Computed values

RhTeBr in P21/m, freestanding sheet, number of layers: 2 | r²SCAN+D3(BJ) | cleavage energy Ecl: 0.36 J m⁻²
Y2Pd6P3 in P31m, As substituting for P, 1 in 9 | r²SCAN-L | density of electronic states g(E) within roughly 0.4 eV on either side of the Fermi level: 0.446 states/eV per atom
HfTi3Ga2 in Pmc21, (110) surface, 9.5 Å film | r²SCAN+SOC (remark: doubtful: it includes the strain energy of another functional's geometry) | surface formation energy: 2.05 J m⁻²
wurtzite ZnS in P63mc, Rh-on-Zn substitution, substituted fraction x = 1/18 | LDA (remark: doubtful) | theoretical largest gap near EF: 0.776 eV; vs measured: undoped ZnS (2H, P63mc): band gap = 3.91 eV (2 K, gap at Gamma)
La2IrAg(10-10) surface in R-3m, 12.1 Å slab | SevenNet-0 (machine-learned potential) (remark: doubtful: the cells may differ in a second way, such as a distortion that only some of them made, so their differences needn't come from the stated change) | surface formation energy: 0.54 J m⁻²
HfTiPd4 in Cmmm | GGA-PBEsol (remark: doubtful: it relaxed to a cell whose proportions differ from the given one's by over 8%) | density of electronic states g(E) within roughly 0.4 eV on either side of the Fermi level: 0.625 states/eV per atom | energy relative to the composition-weighted average of TiPd2 and HfPd2 in their I4/mmm forms: 13.14 meV atom⁻¹
InGa2Te2Se in Cm | r²SCAN+D3(BJ) | V/N: 30.5 Å3/atom
CdHg4Zn3S8 in P3m1, neutral vacancy on the Hg sublattice (site 2 of 4), 48-site supercell, all Δμ = 0 relative to the elemental phases | HSE (remark: doubtful: it includes the strain energy of another functional's geometry) | formation energy E_f: 3.17 eV